{"formula": "interstitial H close to the interface of Al2O3 on the As-terminated (001) surface of GaAs", "case": "defect 1.0 Å deep in GaAs from its bottom As-terminated (001) face (interface 2, with Al2O3), +1 state bonded to 1 As, -1 state to 1 As", "xc": "HISS", "remark": "one site in one model; the same calculation in HSE06 missed its lab check", "transition level above valence band of GaAs (+1/-1) [eV]": 1.17}